clean W(110), bis(ethylbenzene)molybdenum adsorbed on a full inhibitor layer of butanethiol (bound by BuSH → C4H9* + S* + ½ H2; 2.7 per nm²), 10 Pa gas pressure, 1.48 nm² cell
functional: transition-state theory on r²SCAN+rVV10
remark: not checked against measurements; a structure isn't fully relaxed; with estimated vibrations
log10(θ) at adsorption-desorption equilibrium for the intact molecule, 250 °C, reactions ignored: -6.2

Ir (Fm-3m), free-standing 0.68 nm thick (110) film, 5 atomic layers, with 9.5 Cl atoms/nm² adsorbed in an ordered layer on the top face, 300 K, current along [001]
functional: PBEsol + non-self-consistent spin-orbit coupling on rescaled r²SCAN geometries
remark: not checked against measurements; functionals differ widely on its moments; the adsorbed atoms are so close that they probably repel and overlap
width-normalised ballistic conductance for a chemical potential shift of -0.2 eV: 8.48 G₀/nm
width-normalised ballistic conductance for a chemical potential shift of -0.1 eV: 8.78 G₀/nm
width-normalised ballistic conductance for a chemical potential shift of +0.1 eV: 9.26 G₀/nm
width-normalised ballistic conductance for a chemical potential shift of +0.2 eV: 8.81 G₀/nm

the third intermediate in the aqueous cleavage of the Si-N bond of Si(NH2)2F-NHSiH3 (a cluster model of silicon nitride) by water, 2 further explicit waters, in pure water, associative path; at this point: adduct
functional: ωB97M-V/SMD//B3LYP-D4
Wiberg bond index (WBI) for the Si-N bond to the departing group: 0.46
q_IAO(central Si): 1.82 e
leaving-nitrogen IAO charge: -0.96 e
Si-O Wiberg bond order (new bond): 0.78

the reaction SiHCl2* → SiCl2* + H* on Si-terminated tetragonal MoSi2(112)
functional: rev-vdW-DF2
dTS(Si-H), breaking bond: 1.67 angstrom
magnitude of the imaginary frequency at the transition state in the rigid-slab approximation: 49 1/cm
net charge on the adsorbate at the saddle point (Bader partitioning): -0.37 e
E_ZPE(TS) − E_ZPE(IS): -0.06 eV

non-crystalline In–Ga–Zn oxide with [In]:[Ga]:[Zn] = 10:1:1, In atom (with a share of the trapped electrons; neighbours O at 2.09, 2.10 and 2.17 Å; nearest metal In at 3.01 Å; 1.44 Å from the defect) at an O vacancy (charge 0; the missing O was bonded to 3 In; nearest metals In at 1.4 Å, In at 2.1 Å, In at 2.2 Å, In at 3.2 Å and In at 3.6 Å)
functional: LAK on r²SCAN geometries
remark: such values missed their lab check, which had only other elements; a learned potential made the glass
¹¹⁵In quadrupolar coupling constant C_Q: -230 MHz
η (EFG): 0.17

amorphous In2O3, In atom (bonded to 5 O; 2.23 Å from the defect) at an O vacancy (charge +2; the missing O was bonded to 4 In; nearest metals In at 2.2 Å, In at 2.4 Å, In at 2.4 Å, In at 2.7 Å and In at 4.0 Å)
functional: r2SCAN
remark: such values missed their lab check, which had only other elements; a learned potential made the glass
¹¹⁵In quadrupolar coupling constant C_Q: 122 MHz
η (EFG): 0.52

Mo(NH)(CO)2* → MoN(CO)2* + H* on the Mo/N-terminated β-Mo2N(001) surface
functional: r²SCAN+rVV10//rev-vdW-DF2
remark: this method puts whole depositions too far uphill
reaction energy with each species adsorbed separately: 0.03 eV

D022 VNi3 (I4/mmm, No. 139), r2SCAN-relaxed structure
functional: HSE06 + Boltzmann transport with a constant mean free path
remark: the same calculation in r2SCAN missed its lab check; a component's sign depends on the scattering that is assumed
295 K ordinary Hall coeff. (low field, B along a, − for electrons, + for holes): 1.38 ×10⁻¹⁰ m³/C
ordinary Hall coefficient R0 in the low-field limit (T = 295 K, H ∥ c, negative for electrons): 0.862 ×10⁻¹⁰ m³/C
direction-averaged initial slope dρ_H/dB of the ordinary Hall resistivity at 295 K (negative if electron-like): 1.21 ×10⁻¹⁰ m³/C